A15 Mo3Pt (space group Pm-3n), (211) surface
functional: r2SCAN
work function: 4.44 eV

NiTe3 (100) (space group P2/m), NM calculation
functional: r²SCAN+rVV10
work function: 4.54 eV

Y3Si2 (0001) (space group R-3)
functional: r2SCAN
work function: 2.98 eV

Ti2Os4AlSb (113) (space group P4/mmm)
functional: r2SCAN
work function: 4.32 eV